Computed values

crystal & system & method & remark & result \\
\hline
vacuum-separated Hf0.5Zr0.5O2 (101) slab containing 5 cation planes and constructed from the tetragonal structure (space group P42/nmc) & indexed with a = 3.6 Å, b = 3.6 Å, c = 5.2 Å, alternating Hf/Zr layers, coverage of 1 HCl per 45 Å² surface cell on each side & LDA on r2SCAN+rVV10 geometries & not checked against measurements; sensitive to the arrangement of H & absolute vacuum-level difference between the two surfaces 0.02 eV \\
M-phase (P21/c) ZrO2 (-111) film with 6 layers of metal ions and vacuum on both sides & 2 H2O(ads) per side per cell, cell area 44 Å² & PBEsol on r2SCAN+rVV10 geometries & not checked against measurements; sensitive to the arrangement of H & absolute vacuum-level difference between the two surfaces 0.00 eV \\
free-standing TiO2 in the rutile structure (P42/mnm, (110) slab, thickness = 4 cation layers) & (2×1) cell, 1 NH3(ads)/38 Å² on each side & r2SCAN on r2SCAN+rVV10 geometries & not checked against measurements; sensitive to the arrangement of H & absolute vacuum-level difference between the two surfaces 0.00 eV \\
unsupported (11-20) slab of corundum-type α-Al2O3 (space group R-3c) containing 6 cation layers & planes indexed using lattice constants 4.8, 4.8, 13.0 Å, after adsorption of 2 HF on each face of the 36 Å² cell & r2SCAN on r2SCAN+rVV10 geometries & not checked against measurements; sensitive to the arrangement of H & absolute vacuum-level difference between the two surfaces 0.00 eV \\
M-phase (P21/c) HfO2 (011) film with 8 layers of metal ions and vacuum on both sides & 3 HF(ads) per side per cell, cell area 37 Å² & PBEsol on r2SCAN+rVV10 geometries & not checked against measurements; sensitive to the arrangement of H & absolute vacuum-level difference between the two surfaces 0.00 eV \\
a free-standing (10-10) film of 6 cation layers cut from wurtzite (P63mc) AlN & 2×1 cell, with 2 NH3 taken up on each face per 31 Å² cell & r2SCAN+rVV10 & not checked against measurements; sensitive to the arrangement of H & absolute vacuum-level difference between the two surfaces 0.00 eV; change in ionization potential relative to the bare film (from the bulk VBM, averaged over both surfaces) -0.30 eV \\
a free-standing (100) film of 6 cation layers cut from cubic (fluorite, Fm-3m) CeO2 & with 4 H2O taken up on each face per 29 Å² cell & r2SCAN on r2SCAN+rVV10 geometries & not checked against measurements; some molecules are loosely bound and turn easily; sensitive to the arrangement of H & absolute vacuum-level difference between the two surfaces 0.00 eV \\
a free-standing (10-10) film of 6 cation layers cut from wurtzite (P63mc) GaN & 2×1 cell, with 1 H2O taken up on each face per 33 Å² cell & r2SCAN+rVV10 & not checked against measurements; sensitive to the arrangement of H & absolute vacuum-level difference between the two surfaces 0.00 eV; change in ionization potential relative to the bare film (from the bulk VBM, averaged over both surfaces) -1.53 eV \\